Ir(111)-(2×2)-O (θ = 1/4, fcc sites), C atom (in C9H15Pt; bonded to 3 H and Pt; 5.4 Å above the adsorbate-free surface's top heavy atom) of the adsorbed product of the step Pt(MeCp)Me3 → C9H15Pt* + H* (Pt(MeCp)Me3 dissociates at a C-H bond of the ring's methyl), surface coverage 0.98 nm⁻²
functional: RPBE ΔSCF on r²SCAN+rVV10 geometries
remark: not checked against measurements; the product may have lower forms; a charge-transfer final state, so the main line may lie higher
C 1s binding energy plus the adsorbate-free surface's work function, minus the 1s binding energy of C bonded to 3 H and Pt in gas-phase Pt(MeCp)Me3: 0.32 eV

wurtzite GaN [P6_3mc, no. 186], interstitial Fe atom, charge +3, spin 5/2, about C3v symmetry, nucleus: Ga with 4 N at 1.93 to 1.99 Å, 3.87 Å from the atom with the most spin, mean of 3 alike
functional: r²SCAN on HSE06 geometries
remark: the isotropic part lacks core polarization; in a test radical the isotropic part was over 25% off the all-electron value
A_iso(⁶⁹Ga): -2.94 MHz
anisotropic part (A∥ − a_iso)/2 of the ⁶⁹Ga hyperfine interaction: 0.33 MHz

a-In–Ga–Zn–O with cation ratio In:Ga:Zn = 1:1:2, O atom (bonded to 1 In, 1 Ga and 1 Zn; 2.81 Å from the defect) at an O vacancy (charge 0; the missing O was bonded to 1 In, 1 Ga and 2 Zn; nearest metals Zn at 1.8 Å, Ga at 2.1 Å, In at 2.5 Å, Zn at 2.6 Å and Zn at 2.9 Å)
functional: HSE06 on r²SCAN geometries
remark: such values missed their lab check; a learned potential made the glass
¹⁷O quadrupolar coupling constant C_Q: 4.42 MHz

gaseous WF5(SMe2), name: (dimethyl sulfide)pentafluorotungsten
functional: ωB97M-V//ωB97X-D3(BJ)
remark: not checked against measurements
adiabatic electron affinity (AEA): 1.96 eV

Al substituting for one Si atom in the outermost atomic layer of Si-terminated NiSi2(111)
functional: rev-vdW-DF2
vertical position of Al above the clean surface's outermost atoms: 0.11 Å
off-centre displacement of the aluminum atom: 0.11 Å
closest aluminum–nickel contact distance: 2.40 Å
closest aluminum–silicon contact distance: 2.70 Å
Bader net atomic charge Q(Al): 1.39 e
maximal displacement magnitude among host atoms: 0.04 Å

the gas-phase insertion TaBr5 + SiCl2 → Ta(SiBrCl2)Br4
functional: ωB97M-V//ωB97X-D3(BJ)
remark: this method missed its lab check on transition metals' reaction enthalpies; the bond is only partly broken in the product
enthalpy of reaction at 298 K: -116.6 kJ/mol
ΔG_rxn (100 °C, 1 bar): -49.6 kJ/mol
ΔG_rxn (200 °C, 1 bar): -30.8 kJ/mol
ΔG_rxn (300 °C, 1 bar): -12.0 kJ/mol
ΔG_rxn (400 °C, 1 bar): 6.7 kJ/mol

free-standing α-Ga2O3(01-12) slab (corundum, R-3c) with 4 cation layers, indexing cell: 5.0 × 5.0 × 13.4 Å, adsorbates: none
functional: one-shot HSE06 on r²SCAN+rVV10 orbitals and geometries
remark: not checked against measurements; the k-mesh can miss a band edge
ionisation energy (mean of both faces): 7.78 eV
Eea averaged over the two sides: 3.77 eV
computed band gap Eg (counting any surface states): 4.0 eV

gas-phase electron-impact dissociative ionization CrO2Br2 + e⁻ → Br⁺ + CrO2Br + 2e⁻
functional: B2GP-PLYP-D3(BJ)//ωB97X-D3(BJ)
remark: not checked against measurements; the double hybrid and the other functionals disagree; spin-contaminated
thermochemical onset at 0 K: 15.52 eV

reaction [Hf(OH)4(H2O)2] + Br⁻ + H⁺ ⇌ [HfBr(OH)3(H2O)2] + H2O in aqueous solution
functional: ωB97M-V/SMD//B3LYP-D4 with no outer waters and a literature proton hydration energy
remark: not checked against measurements, and ωB97M-V/SMD's mean absolute error on binding constants is 8.1 log units
common logarithm of the reaction equilibrium constant at 25 °C: 5.5
standard Gibbs free energy change for the reaction at 25 °C: -31.5 kJ/mol

isolated neutral H–Rh atom pair, lowest electronic state found, relative to the separated-atom limit
functional: scalar-relativistic PBE0
remark: not checked against measurements
pair potential V(r) at r = 0.6 Å: 56.70 eV
pair potential V(r) at r = 0.7 Å: 30.77 eV
pair potential V(r) at r = 0.8 Å: 16.50 eV
pair potential V(r) at r = 0.9 Å: 8.285 eV
pair potential V(r) at r = 1 Å: 3.415 eV
pair potential V(r) at r = 1.1 Å: 0.499 eV

L10 VRh, crystal structure from r2SCAN
functional: HSE
remark: the lattice has imaginary phonons at 295 K in one or more functionals
ρ₀λ product along a (constant mean free path approximation): 5.11 ×10⁻¹⁶ Ω m²
ρ₀λ product along c (constant mean free path approximation): 5.84 ×10⁻¹⁶ Ω m²
ρλ product (constant mean free path, from the direction-averaged conductivity): 5.33 ×10⁻¹⁶ Ω m²

low-density amorphous InGaZnO4 (5.24 g/cm³), O atom (bonded to 1 In, 1 Ga and 1 Zn; to 2 In, 1 Ga and 1 Zn without the defect; 3.74 Å from the defect) at interstitial H (charge -1; as H on metal; nearest metals In at 1.9 Å, In at 2.1 Å, Ga at 3.1 Å, Ga at 3.1 Å and Zn at 3.4 Å)
functional: r²SCAN
remark: not checked against measurements; a learned potential made the glass; usually not the lowest form at this charge; without the cell's charged background, about 0.2 eV higher per unit of positive charge; with the core hole its sign may differ
ΔEB(O 1s, initial state) with respect to the pristine-film O average: 0.01 eV
defect-induced initial-state shift in the O 1s binding energy of the same atom: -0.24 eV

bare Mo(110), reaction Ru(tmm)(CO)3 → Ru(tmm)(CO)2* + CO* (Ru(tmm)(CO)3 = tricarbonyl(trimethylenemethane)ruthenium) at a full inhibitor layer of acetic acid (bound by AcOH → C2H3O* + O* + ½ H2; 3.9 per nm²), 1.54 nm² cell, gas at 10 Pa
functional: transition-state theory on rev-vdW-DF2//r²SCAN+rVV10
remark: not checked against measurements; from a constrained structure, not a true saddle; the product can fall back, so it assumes a further step that takes 1 s; with estimated vibrations
log10 of the net rate per site in s⁻¹ at 150 °C, ignoring competing reactions: -10.5
log10 of the net rate per site in s⁻¹ at 250 °C, ignoring competing reactions: -10.4
log10 of the net rate per site in s⁻¹ at 350 °C, ignoring competing reactions: -11.2

rutile SnO2, Fe dopant on a Sn site, charge 0, spin 2, about D2h symmetry, nucleus: Sn with 6 O at 2.05 to 2.11 Å, 3.16 Å from the atom with the most spin, mean of 2 alike
functional: DD-PBE0 on HSE06 geometries
site spin magnetisation (Voronoi-cell integration): 0.007 electrons

atomic nitrogen adsorbed as a layer on Al/Ni-terminated NiAl(110), surface cell area 0.94 nm²
functional: RPBE//rev-vdW-DF2
remark: not checked against measurements; the surface itself rearranges; at best metastable in rev-vdW-DF2
mean formation energy per adsorbate at 12.8 per nm², against N2(g): 0.51 eV
mean formation energy per adsorbate at 13.8 per nm², against N2(g): 0.60 eV

clean cobalt (0001) surface, reaction [C5H14NSi]* + CoCp2 → C5H5* + [C5H14NSi]Co(C5H5)* (CoCp2 = bis(cyclopentadienyl)cobalt) at a full inhibitor layer of (dimethylamino)trimethylsilane (bound by SiMe3(NMe2) → SiC5H14N* + ½ H2; 2.0 per nm²), less one molecule per cell,, 1.47 nm² supercell
functional: optB88-vdW//r²SCAN+rVV10
remark: not checked against measurements; from a constrained structure, not a true saddle
TS energy relative to separated reactants: 1.57 eV
activation energy from the adsorbed state: 2.93 eV